crystal, system, theory, remark, result
amorphous gallium zinc oxide with an atomic Ga:Zn ratio of 5:1, "Zn atom (bonded to 4 O at 1.89 to 2.02 Å), defect-free, quenched sample 5", r2SCAN with semicore states, such values missed their lab check; a learned potential made the glass, quadrupole coupling C_Q of ⁶⁷Zn 18.0 MHz
"amorphous mixed oxide of indium, gallium and zinc in the atomic proportions 2:1:1", "Zn atom (bonded to 4 O; 3.49 Å from the defect) at an O vacancy holding one H (charge -1; as H on metal; the missing O was bonded to 1 In and 2 Ga; nearest metals Ga at 1.9 Å, Ga at 2.0 Å, In at 2.3 Å, In at 3.0 Å and Zn at 3.5 Å)", LAK on r2SCAN geometries, "such values missed their lab check; a learned potential made the glass; it may ionize in a larger cell; metals trap two of the electrons, and in HSE06 such forms are almost never as stable as charge +1", quadrupole coupling C_Q of ⁶⁷Zn 35.8 MHz
amorphous indium zinc oxide with an atomic In:Zn ratio of 1:3, "Zn atom (bonded to 4 O; 3.89 Å from the defect) at an O vacancy (charge 0; the missing O was bonded to 3 In and 1 Zn; nearest metals In at 1.8 Å, In at 2.0 Å, Zn at 2.5 Å, In at 2.7 Å and In at 3.5 Å)", HSE06 on r2SCAN geometries, such values missed their lab check; a learned potential made the glass; it may ionize in a larger cell, quadrupole coupling C_Q of ⁶⁷Zn 27.2 MHz
amorphous indium zinc oxide with an atomic In:Zn ratio of 1:2, "Zn atom (bonded to 4 O and 1 H; to 4 O without the defect; 2.13 Å from the defect) at an O vacancy holding one H (charge +1; as H on metal; the missing O was bonded to 2 In and 2 Zn; nearest metals Zn at 2.0 Å, In at 2.1 Å, Zn at 2.1 Å, In at 2.5 Å and Zn at 2.9 Å)", LAK on r2SCAN geometries, such values missed their lab check; a learned potential made the glass, quadrupole coupling C_Q of ⁶⁷Zn 31.7 MHz
amorphous Ga-Zn oxide (Ga:Zn = 1:2), "Zn atom (bonded to 4 O; 2.46 Å from the defect) at an O vacancy (charge 0; the missing O was bonded to 1 Ga and 3 Zn; nearest metals Zn at 1.4 Å, Ga at 1.7 Å, Zn at 2.5 Å, Zn at 2.7 Å and Zn at 2.8 Å)", HSE06 on r2SCAN geometries, such values missed their lab check; a learned potential made the glass, quadrupole coupling C_Q of ⁶⁷Zn 39.5 MHz
amorphous gallium zinc oxide with an atomic Ga:Zn ratio of 1:5, "Zn atom (bonded to 4 O; 3.61 Å from the defect) at an O vacancy holding two H (charge +2; as one H on metal and a hydroxyl; the missing O was bonded to 1 Ga and 3 Zn; nearest metals Ga at 1.7 Å, Zn at 2.1 Å, Zn at 2.1 Å, Zn at 2.3 Å and Zn at 3.4 Å)", HSE06 on r2SCAN geometries, such values missed their lab check; a learned potential made the glass, quadrupole coupling C_Q of ⁶⁷Zn 24.9 MHz
"amorphous mixed oxide of indium, gallium and zinc in the atomic proportions 1:3:2", "Zn atom (with a share of the trapped electrons; neighbours O at 1.96, 2.02 and 2.10 Å; nearest metal Zn at 2.48 Å; 1.66 Å from the defect) at an O vacancy with one H 2.6 Å away (charge -1; as H on metal; the missing O was bonded to 1 Ga and 3 Zn; the metals nearest to the vacant site are Ga at 1.5 Å, Zn at 1.7 Å, Zn at 1.8 Å, Zn at 3.0 Å and Ga at 3.3 Å)", LAK on r2SCAN geometries, "such values missed their lab check; a learned potential made the glass; metals trap two of the electrons, and in HSE06 such forms are almost never as stable as charge +1; the sign means little, as η is near 1", quadrupole coupling C_Q of ⁶⁷Zn 16.2 MHz; field-gradient asymmetry η 0.89
amorphous Ga-Zn oxide (Ga:Zn = 1:1), "Zn atom (with a share of the trapped electrons; neighbours O at 1.96, 2.01 and 2.13 Å; nearest metal Zn at 2.41 Å; 2.05 Å from the defect) at an O vacancy with one H 2.2 Å away (charge -1; as H on metal; the missing O was bonded to 1 Ga and 3 Zn; the metals nearest to the vacant site are Zn at 1.5 Å, Zn at 1.9 Å, Zn at 2.1 Å, Ga at 2.3 Å and Ga at 3.4 Å)", r2SCAN, such values missed their lab check; a learned potential made the glass; the structure isn't a minimum in HSE06; metals trap two of the electrons, quadrupole coupling C_Q of ⁶⁷Zn -18.2 MHz; field-gradient asymmetry η 0.70
"amorphous mixed oxide of indium, gallium and zinc in the atomic proportions 2:1:3", "Zn atom (bonded to 4 O; 3.14 Å from the defect) at an O vacancy holding two H (charge 0; as two H on metals; the missing O was bonded to 3 In and 1 Zn; nearest metals In at 2.0 Å, Zn at 2.3 Å, In at 2.5 Å, In at 2.5 Å and Zn at 2.6 Å)", LAK on r2SCAN geometries, such values missed their lab check; a learned potential made the glass, quadrupole coupling C_Q of ⁶⁷Zn 41.9 MHz
"amorphous mixed oxide of indium, gallium and zinc in the atomic proportions 3:2:1", "Zn atom (bonded to 4 O; to 5 O without the defect; 2.37 Å from the defect) at interstitial H (charge -1; as a hydroxyl; nearest metals Zn at 2.4 Å, Ga at 2.4 Å, Ga at 2.5 Å, Ga at 2.7 Å and In at 2.9 Å)", r2SCAN, "such values missed their lab check; a learned potential made the glass; metals trap two of the electrons, and in HSE06 such forms are almost never as stable as charge +1; includes a lasting rearrangement of the glass", quadrupole coupling C_Q of ⁶⁷Zn -24.8 MHz; field-gradient asymmetry η 0.58
"amorphous mixed oxide of indium, gallium and zinc in the atomic proportions 4:1:1", "Zn atom (bonded to 4 O and 1 H; to 4 O without the defect; 1.84 Å from the defect) at interstitial H (charge -1; as H on metal; nearest metals Ga at 1.6 Å, Zn at 1.8 Å, In at 2.5 Å, Zn at 2.7 Å and Ga at 3.1 Å)", LAK on r2SCAN geometries, such values missed their lab check; a learned potential made the glass; usually not the lowest form at this charge; includes a lasting rearrangement of the glass, quadrupole coupling C_Q of ⁶⁷Zn -17.8 MHz
amorphous In-Ga-Zn oxide (In:Ga:Zn = 1:3:6), "Zn atom (bonded to 4 O; 3.72 Å from the defect) at an O vacancy (charge 0; the missing O was bonded to 1 Ga and 3 Zn; nearest metals Ga at 1.6 Å, Zn at 1.7 Å, Zn at 1.8 Å, Zn at 2.7 Å and Zn at 3.0 Å)", r2SCAN, "such values missed their lab check; a learned potential made the glass; the sign means little, as η is near 1", quadrupole coupling C_Q of ⁶⁷Zn -18.9 MHz; field-gradient asymmetry η 0.93